{"formula": "KBiSn2O6", "sg": "Amm2", "case": "-1% uniaxial strain along [010]", "xc": "DFT (LDA)", "electron effective mass [m0]": 0.30}
{"formula": "SnSiO4", "sg": "P21/c", "case": "-1% uniaxial strain along [100]", "xc": "TPSS", "electron effective mass [m0]": 0.28}
{"formula": "GaAlO3", "sg": "Cm", "case": "-0.75% biaxial strain in the (100) plane", "xc": "DFT-PBE", "electron effective mass [m0]": 0.32}
{"formula": "Ge2As2Te5", "sg": "P-3m1", "xc": "DFT (LDA)", "remark": "doubtful: the gap is so narrow that the bands may be inverted", "electron effective mass [m0]": 0.05}